DFT results

* Mo(CH2CHCH2) on the (321) surface of molybdenum: optB88-vdW//rev-vdW-DF2 (remark: the same calculation in rev-vdW-DF2 missed its lab check) formation energy referenced to solid Mo and gas-phase CH4 and H2 1.62 eV
* cyclo[C(CH2CH3)CH2CH2CH2CHCH](ads) on Ru(10-11): optB88-vdW//rev-vdW-DF2 (remark: the same calculation in rev-vdW-DF2 missed its lab check) formation energy (reference species: CH4(g), H2(g)) 4.81 eV